First-principles data

CH₃CH₂I* → CH₃CHI* + H* on Ru(0001) precovered with 9.8 CO/nm², 1.02 nm² cell | rev-vdW-DF2 (remark: this method missed its lab check on clean surfaces' barriers; further bonds break past the saddle) | barrier height from the adsorbed reactant to the transition state: 1.17 eV
reaction Ni(CH2CHCH2)* → Ni* + CH2CHCH2* on Ni/Si-terminated NiSi(010) (axes b < a < c) | rev-vdW-DF2 (remark: this method missed its lab check; only an estimate, as no saddle converged) | barrier height from the adsorbed reactant to the transition state: 0.75 eV
Ir(CH₂CHCH₂)(CO)₃* → Ir(CH₂CCH₂)(CO)₃* + H* on Ir(111) precovered with 5.6 NH/nm², 1.61 nm² cell | RPBE//rev-vdW-DF2 (remark: a bond is so stretched that an adsorbate may be little more than its pieces; a ligand is bound by another atom than usual; the layer rearranges into a higher form than its reference, and a lower one may exist; an adsorbed state may be short-lived; the layer has a lower arrangement that the search missed; the search may have missed a lower arrangement of the layer) | barrier height from the adsorbed reactant to the transition state: 0.49 eV
Al(CH₃)₃* dissociation to Al(CH₃)₂* + CH₃* on Rh(111) with 1.9 acac/nm² preadsorbed, 1.57 nm² cell, acac: acetylacetonate | RPBE//rev-vdW-DF2 (remark: an adsorbed state may be short-lived) | barrier height from the adsorbed reactant to the transition state: 0.06 eV
elementary step HCOOH* → HCOO* + H* on Mo(321) precovered with 2.4 cyclopentadienyl groups per nm², 1.67 nm² cell | rev-vdW-DF2 (remark: this method missed its lab check on clean surfaces' barriers; the layer has a lower arrangement that the search missed) | barrier height from the adsorbed reactant to the transition state: 0.27 eV | Ea,rev (from separately adsorbed products): 1.59 eV
CH₃CH(CH₃)CH₃* dissociation to CH₃CH(CH₂)CH₃* + H* on the (110) face of Al-terminated D0₂₃ (ZrAl3-type) ZrAl₃ | optB88-vdW//rev-vdW-DF2 (remark: the same calculation in rev-vdW-DF2 missed its lab check) | barrier height from the adsorbed reactant to the transition state: 1.46 eV | saddle-point energy with respect to the gaseous reactant: 1.03 eV
reaction TiCpCl3* → TiCl3* + (Cp)* on Si-terminated C54-TiSi2(111) precovered with 17.6 Ti per nm², 1.36 nm² cell | optB88-vdW//rev-vdW-DF2 (remark: the same calculation in rev-vdW-DF2 missed its lab check on clean surfaces' barriers; the program warned about an electronic state; an adsorbed state may be short-lived; it may split as it lands; DFT didn't follow the whole path) | barrier height from the adsorbed reactant to the transition state: 0.70 eV
*CH₃C → *CH₂C + *H on the Al/Ru-terminated RuAl(110) facet | optB88-vdW//rev-vdW-DF2 (remark: the same calculation in rev-vdW-DF2 missed its lab check) | barrier height from the adsorbed reactant to the transition state: 0.71 eV